{"formula": "amorphous SiO2 with a surface OH density of 4.1 nm⁻²", "case": "surface O atom (bonded to Si; accepting an H bond from N, accepting an H bond from O; 0.1 Å below the adsorbate-free surface's top heavy atom) beside reacted tBuNH2 (turned into C4H12N (with H from the slab, with no bond to the surface)), coverage 0.69 per nm²", "xc": "HSE06 ΔSCF on r²SCAN+rVV10 geometries", "remark": "its lab check passed, but had no case like this; one small patch, and a learned potential made the glass; the surface is metastable, as it has a lower form; other products may be lower", "E_B(O 1s) (adsorbate-free surface E_vac = 0, calibrated to one experimental line) [eV]": 536.15, "O 1s core-level shift with respect to the substrate line [eV]": -2.02}
{"formula": "hydroxylated monoclinic HfO2(-111) surface (2.3 terminal OH/nm², 2.3 bridging OH/nm²)", "case": "surface O atom (bonded to Hf, and to Si of the adsorbate; accepting an H bond from O; level with the adsorbate-free surface's top heavy atom) beside the adsorbed product of the step O-H* + Si(nPr)Cl3 → O-Si(nPr)Cl2* + HCl, coverage 0.76 per nm²", "xc": "r²SCAN ΔSCF on r²SCAN+rVV10 geometries", "remark": "its lab check passed, but had no case like this; the product may have lower forms", "E_B(O 1s) (adsorbate-free surface E_vac = 0, calibrated to one experimental line) [eV]": 535.27, "O 1s core-level shift with respect to the substrate line [eV]": 0.07, "O 1s CLS in the initial-state approximation, relative to the substrate peak [eV]": -0.46, "ΔBE_final(O 1s) vs. substrate peak [eV]": 0.53}
{"formula": "hydroxylated α-Al2O3(0001), with 15.3 bridging OH per nm²", "case": "surface O atom (bonded to H and 2 Al, and to Al of the adsorbate; donating 2 H bonds to O; level with the adsorbate-free surface's top heavy atom) beside intact adsorbed AlMe, coverage 0.73 per nm²", "xc": "HSE06 ΔSCF on r²SCAN+rVV10 geometries", "remark": "its lab check passed, but had no case like this; at best metastable, as a reacted form is lower; a bond of the surface opens", "E_B(O 1s) (adsorbate-free surface E_vac = 0, calibrated to one experimental line) [eV]": 535.60, "O 1s core-level shift with respect to the substrate line [eV]": 1.44}